First-principles data

## germanium diselenide (P-3m1, #164)
PBE+D3(BJ) results
V/N: 22.1 Å^3/atom

## NTiZr (Pmn2$_{1}$, #31)
vdW-DF-cx results
V/N: 14.0 Å^3/atom

## AsBi$_{2}$Ga$_{4}$P (Cm, #8)
GGA-PBEsol results
V/N: 26.3 Å^3/atom

## CoCu$_{4}$NiSn$_{2}$ (C2/m, #12), 2:2 superlattice
SevenNet-0 (machine-learned potential) results
V/N: 13.8 Å^3/atom